Calculated properties

| compound | symmetry | method | result |
|---|---|---|---|
| orthorhombic Ti2NbP | Cmcm, #63 | r2SCAN meta-GGA | EFG V_zz (Ti) -1.37 ×10²¹ V/m²; titanium electric field gradient (EFG) asymmetry parameter 0.87; magnitude of the Ti quadrupole coupling constant 8.18 MHz; Ti NQR frequency ν_NQR (highest line) 1.61 MHz; EFG V_zz (Nb) -5.50 ×10²¹ V/m²; niobium electric field gradient (EFG) asymmetry parameter 0.16 |
| orthorhombic Ca2LaCu2GaO7 | Ima2, #46 | r2SCAN+U | EFG V_zz (Ca) 1.07 ×10²¹ V/m²; calcium electric field gradient (EFG) asymmetry parameter 0.65; magnitude of the Ca quadrupole coupling constant 1.05 MHz; Ca NQR frequency ν_NQR (highest line) 0.216 MHz; EFG V_zz (La) -13.2 ×10²¹ V/m²; lanthanum electric field gradient (EFG) asymmetry parameter 0.16 |
| orthorhombic LaY2Mg3Ir2Pd | Amm2, #38 | r2SCAN meta-GGA | EFG V_zz (Pd) 2.63 ×10²¹ V/m²; palladium electric field gradient (EFG) asymmetry parameter 0.17; magnitude of the Pd quadrupole coupling constant 42.0 MHz; Pd NQR frequency ν_NQR (highest line) 12.5 MHz |
| LaNiSi2 | Cmcm | r2SCAN meta-GGA | EFG V_zz (La) 4.30 ×10²¹ V/m²; lanthanum electric field gradient (EFG) asymmetry parameter 0.92; magnitude of the La quadrupole coupling constant 21.4 MHz; La NQR frequency ν_NQR (highest line) 4.17 MHz; EFG V_zz (Ni) 1.60 ×10²¹ V/m²; nickel electric field gradient (EFG) asymmetry parameter 0.33 |
| tetragonal La2PdGa7 | P4mm, #99 | r2SCAN meta-GGA | EFG V_zz (Pd) -1.21 ×10²¹ V/m²; palladium electric field gradient (EFG) asymmetry parameter 0.00; magnitude of the Pd quadrupole coupling constant 19.3 MHz; Pd NQR frequency ν_NQR (highest line) 5.80 MHz |
| hexagonal AgCuF3 | P63/mmc, #194 | r2SCAN+U | EFG V_zz (Ag) -0.36 ×10²¹ V/m²; silver electric field gradient (EFG) asymmetry parameter 0.02; EFG V_zz (Cu) 21.3 ×10²¹ V/m²; copper electric field gradient (EFG) asymmetry parameter 0.01; magnitude of the Cu quadrupole coupling constant 113 MHz; Cu NQR frequency ν_NQR (highest line) 56.5 MHz |
| trigonal FeIr2 | P-3m1, #164 | r2SCAN meta-GGA | EFG V_zz (Fe) -3.82 ×10²¹ V/m²; iron electric field gradient (EFG) asymmetry parameter 0.00 |
| orthorhombic CuZnSnO4 | Imma, #74 | r2SCAN+U | EFG V_zz (Cu) -17.6 ×10²¹ V/m²; copper electric field gradient (EFG) asymmetry parameter 0.03; magnitude of the Cu quadrupole coupling constant 93.4 MHz; Cu NQR frequency ν_NQR (highest line) 46.7 MHz; EFG V_zz (Zn) -0.45 ×10²¹ V/m²; zinc electric field gradient (EFG) asymmetry parameter 0.58 |